Calculated properties

the dissociation of adsorbed MoOCl3 into adsorbed MoOCl2 and Cl on Si-precovered Mo(110) (10.7 Si atoms per nm²) (1.12 nm² of surface per periodic cell) was studied in rev-vdW-DF2 (remark: this method missed its lab check on clean surfaces' barriers; the surface itself rearranges), where its activation barrier from the adsorbed reactant equals 0.25 eV. the reaction AlH3(N(CH3)3)* → AlH3* + N(CH3)3* on Al-terminated θ-CuAl2(001) precovered with 3.3 (Cp) per nm² (1.83 nm² of surface per periodic cell) was studied in rev-vdW-DF2 (remark: this method missed its lab check on clean surfaces' barriers; the surface itself rearranges; an adsorbed state may be short-lived; the barrier may be far too high, as the path may not begin at the reactant's lowest pose; the saddle has no imaginary mode on a rigid slab; the layer rearranges into a higher form than its reference, and a lower one may exist; the search may have missed a lower arrangement of the layer), where its activation barrier from the adsorbed reactant equals 0.91 eV. Within RPBE//rev-vdW-DF2, H loss from adsorbed SiHCl3 to give SiCl3* and H* on Co/Si-terminated CoSi(100) with 20.5 atoms/nm² of predeposited Co (1.17 nm² of surface per periodic cell) (remark: it may split as it lands; the path may rise further; only an estimate, as no saddle converged; further bonds break past the saddle; the reactant is unbound in this method, so this means little) is found to have an activation barrier from the adsorbed reactant of 0.84 eV. Within rev-vdW-DF2, the reaction Hf(NH3)Cp2Cl2* → HfCp2Cl2* + NH3* on Hf/N-terminated HfN(100) (remark: this method missed its lab check; only an estimate, as no saddle converged) is found to have an activation barrier from the adsorbed reactant of 0.07 eV. Within r2SCAN+rVV10//rev-vdW-DF2, the reaction SiH4* → SiH3* + H* on Ni/Si-terminated NiSi(111) precovered with 6.9 Cl per nm² (1.16 nm² cell) (remark: the same calculation in rev-vdW-DF2 missed its lab check on clean surfaces' barriers) is found to have an activation barrier from the adsorbed reactant of 0.38 eV. splitting of chemisorbed SiBrI2 into adsorbed SiBrI and an iodine adatom on Si-terminated Mo5Si3(110) was studied in rev-vdW-DF2 (remark: this method missed its lab check; the saddle is mainly another motion than the bond's breaking; further bonds break past the saddle), where its activation barrier from the adsorbed reactant equals 0.11 eV. Within r2SCAN+rVV10//rev-vdW-DF2, the dissociation of adsorbed AlH(CH3)2Cl into adsorbed AlH(CH3)2 and Cl on the Al/Ru-terminated RuAl(110) surface (remark: the same calculation in rev-vdW-DF2 missed its lab check; the saddle is mainly another motion than the bond's breaking; the slab's lower magnetic state isn't used; further bonds break past the saddle) is found to have an activation barrier from the adsorbed reactant of 0.01 eV. Within r2SCAN+rVV10//rev-vdW-DF2, NH2NH* dissociation to NHNH* + H* at the (100) surface of iridium (remark: the same calculation in rev-vdW-DF2 missed its lab check) is found to have an activation barrier from the adsorbed reactant of 0.71 eV.